DFT results

With r²SCAN, we obtain for GaAs2 (space group Pa-3) (remark: doubtful) a density of states within about 0.4 eV of the Fermi level of 0.490 states/eV per atom.
Calculations on Y3BiO (space group Pm-3m) with HSE12s yield a density of states within about 0.4 eV of the Fermi level of 0.872 states/eV per atom and a highest zone-centre vibration of the computed cell of 331.9 cm⁻¹.
With r²SCAN, we obtain for HfMnFeP$_{2}$ (space group F222) a density of states within about 0.4 eV of the Fermi level of 0.484 states/eV per atom and a highest zone-centre vibration of the computed cell of 487.3 cm⁻¹.
With r2SCAN-L, we obtain for Ta$_{2}$NbN$_{3}$ (space group P$\bar{6}$2c) a density of states within about 0.4 eV of the Fermi level of 0.110 states/eV per atom.
With r2SCAN+rVV10, we obtain for ZrCuNi$_{3}$Ga (space group R3m) a density of states within about 0.4 eV of the Fermi level of 0.679 states/eV per atom.
With vdW-DF3-opt2, we obtain for BeAgAuGeO4 (space group I-4) a density of states within about 0.4 eV of the Fermi level of 0.340 states/eV per atom.
With GGA-PBEsol, we obtain for Pt3Pd3Ag3In2Ga (space group Cmm2) a density of states within about 0.4 eV of the Fermi level of 0.292 states/eV per atom, a shear modulus (Hill average) of 47.20 GPa, a Young's modulus (Hill average) of 129.2 GPa, a highest zone-centre vibration of the computed cell of 201.7 cm⁻¹, an energy of mixing from PtPdAgGa and PtPdAgIn in the P4mm structure of 20.17 meV/atom and a Poisson's ratio (Hill average) of 0.369.
With r²SCAN, we obtain for AuAgInSn$_{3}$ (space group Pmm2) a density of states within about 0.4 eV of the Fermi level of 0.388 states/eV per atom, a highest zone-centre vibration of the computed cell of 143.4 cm⁻¹ and an energy of mixing from AuAgIn4 and AuAgSn4 in the P4/mmm structure of -2.993 meV/atom.
With r2SCAN+rVV10+SOC, we obtain for IrRhPt10 (space group I4/mmm) (+1.5% biaxial strain in the (001) plane) a density of states within about 0.4 eV of the Fermi level of 1.359 states/eV per atom.
With HSE, we obtain for NbReMo$_{2}$Se$_{8}$ (space group Pmm2) ((010) in-plane biaxial strain of +3%) a density of states within about 0.4 eV of the Fermi level of 0.266 states/eV per atom.
With r2SCAN+D3(BJ), we obtain for VMo$_{2}$TaS$_{8}$ (space group Pmm2) (applied [010]–[100] shear of +3%) a density of states within about 0.4 eV of the Fermi level of 0.469 states/eV per atom, an energy relative to the unstrained cell of 0.605 meV/atom and a shear stress of 0.335 GPa.
Calculations on Ca$_{2}$PdAuP$_{2}$ (space group Amm2) with DFT-LDA (remark: doubtful) yield a density of states within about 0.4 eV of the Fermi level of 0.297 states/eV per atom.